Compound; System; Method; Remark; Energy of the uncleaved crystal above the bulk monoclinic phase (space group P21/c) [meV per cation]
vacuum-separated ZrO2 (001) slab containing 6 cation planes and constructed from the tetragonal structure (space group P42/nmc); hkl in the 3.6 × 3.6 × 5.2 Å cell setting, 3 H2O/26 Å² adsorbed on each face; r2SCAN+rVV10; not checked against measurements; 60.9
vacuum-separated Hf0.5Zr0.5O2 (001) slab containing 6 cation planes and constructed from the tetragonal structure (space group P42/nmc); indexed on a 3.6 × 3.6 × 5.2 Å cell, Hf and Zr in alternate planes, with 1 × (3 O replaced by 2 N) on each face per 26 Å² cell; r2SCAN on r2SCAN+rVV10 geometries; not checked against measurements; 113.7